Compound, Space group, Case, Method, Remark, Result, measured
CrWO6, #139, 7.5 GPa, PBEsol, doubtful, DOS within ~0.4 eV of E_F 0.340 states/eV per atom, -
VWNb2O8, #12, (100) in-plane biaxial strain of +0.8%, PBE, not the ground state, DOS within ~0.4 eV of E_F 0.557 states/eV per atom; spin polarization ratio near the Fermi energy 11.12 %; maximum atom-resolved spin moment 1.519 μB; E_strain 0.957 meV per atom; mean in-plane stress (negative in compression) 1.627 GPa, -
HfTaC2, P2/m, +1.2% uniaxial strain along [100], r²SCAN, -, DOS within ~0.4 eV of E_F 0.243 states/eV per atom, -
Pt4SSe4Te3, Pm, +2.4% shear strain between [010] and [001], PBE+D3(BJ), doubtful, DOS within ~0.4 eV of E_F 0.311 states/eV per atom, -
CuO, #194, "under biaxial strain of +3% in the (0001) plane, other dimensions fixed", PBE+D3(BJ), doubtful, DOS within ~0.4 eV of E_F 1.061 states/eV per atom, -
Ti2GeSi3, C222, +2.4% uniaxial strain along [001], PBE, -, DOS within ~0.4 eV of E_F 0.379 states/eV per atom; E_strain 6.371 meV per atom; uniaxial normal stress (compression negative) 6.063 GPa, -
mawbyite (H2PbFe2As2O10), -, -, PBE, doubtful, DOS within ~0.4 eV of E_F 0.265 states/eV per atom, -
Sn4S2Se3Te3, #156, in the Pt4S2Se3Te3 lattice, vdW-DF-cx, -, DOS within ~0.4 eV of E_F 0.349 states/eV per atom, -
Pt4S3Se3Te2, #6, "uniaxially strained by +4.5% along [100], zero transverse strain", vdW-DF-C09, doubtful, DOS within ~0.4 eV of E_F 0.252 states/eV per atom, -
Co2Pd3Si10, I4/mmm, +1.6% biaxial strain in the (001) plane, r²SCAN, -, DOS within ~0.4 eV of E_F 0.226 states/eV per atom; mean in-plane stress (negative in compression) 1.662 GPa, -
Ga5AlN3Sb3, Pm, -, revPBE, -, DOS within ~0.4 eV of E_F 0.132 states/eV per atom, -
FeNaO2, #166, FM ordering, PBEsol, "doubtful: the run may have ended in a false, metastable or unconverged electronic or spin state", DOS within ~0.4 eV of E_F 0.993 states/eV per atom; maximum atom-resolved spin moment 0.000 μB, "FeNaO2 (β, Pna21): ordered moment = 4.2 μB (for Fe, 290 K)"
NbW3S8, Pmm2, +2.25% shear strain between [100] and [001], GFN1-xTB (tight binding), -, DOS within ~0.4 eV of E_F 0.310 states/eV per atom; E_strain 1.765 meV per atom; τ 1.492 GPa, -
Ti3WO8, #10, -, PBEsol, doubtful, DOS within ~0.4 eV of E_F 0.401 states/eV per atom, -
CoPdSi4, R-3m, -1% uniaxial strain along [0001], rSCAN, "doubtful: the average over energy may be far from the value at the Fermi level itself, and can even change the other way", DOS within ~0.4 eV of E_F 0.210 states/eV per atom, -
CoZnO2, Cm, -2.25% biaxial strain in the (001) plane, PBEsol, -, DOS within ~0.4 eV of E_F 0.374 states/eV per atom; maximum atom-resolved spin moment 2.229 μB; E_strain 8.140 meV per atom; mean in-plane stress (negative in compression) -4.845 GPa, -
ReMo3Se8, #25, -, LDA, -, DOS within ~0.4 eV of E_F 0.236 states/eV per atom, -
Ti3HfSi4, #11, -, PBE, -, DOS within ~0.4 eV of E_F 0.401 states/eV per atom, -
MoIrSiGe, Pmm2, at 3 GPa, LDA, -, DOS within ~0.4 eV of E_F 0.537 states/eV per atom, -
NbW3Se8, P-6m2, on the lattice of NbW3S8, rev-vdW-DF2, doubtful, DOS within ~0.4 eV of E_F 0.235 states/eV per atom, -
Pt2CoFe, #65, "+4.5% shear, axes [001] and [010]", r²SCAN, -, DOS within ~0.4 eV of E_F 0.663 states/eV per atom; spin polarization ratio near the Fermi energy -56.66 %; maximum atom-resolved spin moment 3.341 μB; E_strain 9.396 meV per atom; τ 4.921 GPa, -
Ni8NbTa3, #156, "+3% shear, axes [0001] and [1-100]", PBEsol, -, DOS within ~0.4 eV of E_F 1.260 states/eV per atom; E_strain 2.944 meV per atom; τ 2.509 GPa, -
W2Ta2Se5Te3, #156, "under biaxial strain of -2.25% in the (0001) plane, other dimensions fixed", PBEsol, "doubtful: the average over energy may be far from the value at the Fermi level itself, and can even change the other way", DOS within ~0.4 eV of E_F 0.440 states/eV per atom, -
ZnCuO2, #115, -, PBE, -, DOS within ~0.4 eV of E_F 0.615 states/eV per atom; spin polarization ratio near the Fermi energy -50.20 %; maximum atom-resolved spin moment 0.540 μB, -
WMoZn12, R-3m, -4.5% biaxial strain in the (0001) plane, PW91, doubtful, DOS within ~0.4 eV of E_F 0.368 states/eV per atom; spin polarization ratio near the Fermi energy -5.94 %, -
NbSiC2, #186, -, PBE, -, DOS within ~0.4 eV of E_F 0.411 states/eV per atom, -
Hf3PbSe8, #65, -1.5% strain applied along the [010] axis, PBEsol, -, DOS within ~0.4 eV of E_F 0.423 states/eV per atom; E_strain 1.968 meV per atom; uniaxial normal stress (compression negative) -1.498 GPa, -
Co9MoTaTi, #99, -, RPBE, -, DOS within ~0.4 eV of E_F 0.981 states/eV per atom, -
Ni7Co2Fe2Cu, #115, -, MS2, -, DOS within ~0.4 eV of E_F 0.579 states/eV per atom; spin polarization ratio near the Fermi energy -47.98 %; maximum atom-resolved spin moment 2.956 μB, -
Pt3Fe3ScP4, #38, non-spin-polarized, PBEsol, -, DOS within ~0.4 eV of E_F 0.581 states/eV per atom, -
Ni3La7, #186, "+4.5% shear, axes [11-20] and [0001]", optB88-vdW, -, DOS within ~0.4 eV of E_F 1.087 states/eV per atom, -
MoNbS3Se, #156, -, optB88-vdW, -, DOS within ~0.4 eV of E_F 0.369 states/eV per atom, -